First-principles data

Compound & Space group & Functional & Remark & Formation enthalpy [eV per atom] \\
\hline
Ca3In6BiSb2 & C2/m & DFT (r2SCAN) & - & -0.48 \\
Ru2CuAl3 & Cmmm & DFT (r2SCAN) & - & -0.67 \\
orthorhombic Ca$_2$CuO$_3$ & Immm & r2SCAN+rVV10 & - & -2.46 \\
tetragonal BeZnSn$_2$As$_4$ & I$\bar{4}$ & rSCAN & doubtful: it includes the strain energy of another functional's geometry & -0.26 \\
SrPt2B2C & I4/mmm & DFT (r2SCAN) & - & -0.58 \\
tetragonal MgHgPb$_2$P$_4$ & I$\bar{4}$ & vdW-DF3-opt1 & - & 0.07 \\
Pd5SiP & P4/mmm & BLYP & - & -0.32 \\
monoclinic Fe$_3$Pt$_6$MnNi$_2$ & C2/m & optB86b-vdW & not the ground state; doubtful: it includes the strain energy of another functional's geometry & -0.19 \\
tetragonal YOs$_2$P$_2$ & I4/mmm & optB88-vdW & - & -0.73 \\
hexagonal CuCNS & P6$_3$mc & SevenNet-0 (machine-learned potential) & - & 0.09 \\
monoclinic Pb$_4$Ge$_2$S$_3$Se$_3$ & C2/m & DFT (PBEsol) & - & -0.42 \\
rhombohedral LiRuSb$_2$O$_6$ & R3 & rVV10 & - & -1.45 \\
Na₂BaPtO₄ & I4̄m2, tetragonal & OFR2 & - & -1.51 \\
tetragonal YAgZnAl$_2$ & I4mm & SCAN & doubtful: it includes the strain energy of another functional's geometry & -0.49 \\
monoclinic SrKTlO$_2$ & C2/m & rVV10 & - & -1.87 \\
monoclinic BaSrPb$_4$Te$_6$ & C2/m & DFT (r2SCAN) & - & -1.02 \\
MgCdZn2TeS3 & Cm & DFT (r2SCAN) & - & -0.95 \\
orthorhombic Nb$_5$Ge & Cmmm & SCAN+rVV10 & doubtful: it includes the strain energy of another functional's geometry & -0.21 \\
Cu2CdSnTe4 & I-42m & MACE-MPA-0 (machine-learned potential) & - & -0.25 \\
V2AgPd5 & I4/mmm & SevenNet-l3i5 (machine-learned potential) & not the ground state & -0.11 \\
Zr3Si4C7 & R3m & vdW-DF3-opt2 & - & -0.07 \\
NiCuIn & F-43m & TM & - & 0.19 \\
monoclinic AuCu$_2$ & C2/m & DFT (r2SCAN) & - & -0.02 \\
BaLaCoO4 & I4mm & optB88-vdW & doubtful: it includes the strain energy of another functional's geometry & -2.68 \\
rhombohedral CaLaZr$_2$O$_6$ & R32 & hybrid DFT (HSE06) & - & -3.30 \\
PtGe2 & Fm-3m & TM & - & -0.31 \\
tetragonal RhCo$_3$Al$_4$ & P4/mmm & SCAN & doubtful: it includes the strain energy of another functional's geometry & -0.80 \\
tetragonal Cu$_2$HgSiS$_4$ & I$\bar{4}$2m & PBEsol+D3 & - & -0.50 \\
orthorhombic Hf$_4$Sn$_2$Bi$_3$Sb$_3$ & Fmm2 & BEEF-vdW & - & -0.13 \\
hexagonal TlGaSSe & P6$_3$mc & rVV10 & - & -0.35 \\
BaHfTe3 & R-3c & DFT (r2SCAN) & - & -1.34 \\
SrTaIr2Al & I-4m2 & DFT (PBEsol) & - & -0.54 \\